KCr3S3 (P63/m) / DFT-r2SCAN / formation energy: -0.98 eV per atom
Rb4NaEr2(SeO3)F9 (R3m) / r2SCAN+rVV10 / formation energy: -3.22 eV per atom
monoclinic Li3CuS8 (#14) / DFT-r2SCAN / formation energy: -0.50 eV per atom
C40 VSi2 (#180) / DFT-r2SCAN / formation energy: -0.47 eV per atom; vs experiment: formation enthalpy -30 kcal/mol (298 K)
Ga2Al5 (R-3m) / DFT-r2SCAN / formation energy: 0.05 eV per atom
rhombohedral Mg7Ge2Bi2 (#166) / DFT-HSE06 / formation energy: -0.32 eV per atom
cubic KLiTlFeF6 (#216) / DFT-r2SCAN / formation energy: -2.73 eV per atom
rhombohedral Cs2Rb2Se (#166) / DFT-r2SCAN / formation energy: -0.71 eV per atom
orthorhombic Nb2BeSi3 (#38) / DFT-r2SCAN / formation energy: -0.42 eV per atom
orthorhombic MgTe3 (#63) / HSEsol / formation energy: -0.33 eV per atom
monoclinic Ge2As2S7 (#7) / DFT-r2SCAN / formation energy: -0.26 eV per atom
orthorhombic LaGdO3 (#62) / DFT-r2SCAN / formation energy: -3.67 eV per atom